Calculated properties

1. reaction Ir(cod)(Cp)* → Ir(cyclo[CCH2CH2CHCHCH2CH2CH])(Cp)* + H* on Ir(211) precovered with 7.7 NH per nm², 1.82 nm² cell, cod: 1,5-cyclooctadiene: rev-vdW-DF2 (remark: this method missed its lab check on clean surfaces' barriers; any barrier to entering the layer is left out) apparent activation barrier, referenced to the gas-phase reactant 0.00 eV
2. elementary step (CH3)2NNH2* → CH3N(CH2)NH2* + H* on Cl-covered Rh(111) with 6.0 preadsorbed Cl atoms per nm², slab area 1.01 × 10⁻¹⁴ cm² per cell: r2SCAN+rVV10//rev-vdW-DF2 (remark: the same calculation in rev-vdW-DF2 missed its lab check on clean surfaces' barriers; any barrier to entering the layer is left out; the slab's lower magnetic state isn't used) apparent activation barrier, referenced to the gas-phase reactant -1.15 eV
3. the reaction RuCl2(CO)3* → RuCl2(CO)2* + CO* on Ru(0001) precovered with 3.9 CH3 per nm², 1.02 nm² cell: rev-vdW-DF2 (remark: this method missed its lab check on clean surfaces' barriers) apparent activation barrier, referenced to the gas-phase reactant -4.11 eV, change in apparent activation energy relative to the clean surface, both measured from the gas phase 0.53 eV
4. elementary step CH3OH* → CH3O* + H* on O-covered Mo(110) with 8.0 preadsorbed O atoms per nm², slab area 1.12 × 10⁻¹⁴ cm² per cell: rev-vdW-DF2 (remark: this method missed its lab check on clean surfaces' barriers; any barrier to entering the layer is left out) apparent activation barrier, referenced to the gas-phase reactant -0.29 eV
5. the reaction Ni(iPr-dad)2* → Ni(CH3CH(CH3)NCHCHNC(CH3)CH3)(iPr-dad)* + H* on Ni/Si-terminated NiSi(111) precovered with 3.9 I per nm², 1.54 nm² cell, iPr-dad: 1,4-diisopropyl-1,4-diazabutadiene: rev-vdW-DF2 (remark: this method missed its lab check on clean surfaces' barriers; any barrier to entering the layer is left out) apparent activation barrier, referenced to the gas-phase reactant -0.62 eV
6. reaction Ni(CH2CHCH2)(Cp)* → Ni(CH2CHCH2)* + (Cp)* on Ni-terminated δ-Ni2Si(100) (axes b < a < c) precovered with 1.9 CH2CHCH2 per nm², slab area 1.05 × 10⁻¹⁴ cm² per cell: optB88-vdW//rev-vdW-DF2 (remark: the same calculation in rev-vdW-DF2 missed its lab check on clean surfaces' barriers; the layer rearranges into a higher form than its reference, and a lower one may exist) apparent activation barrier, referenced to the gas-phase reactant -1.78 eV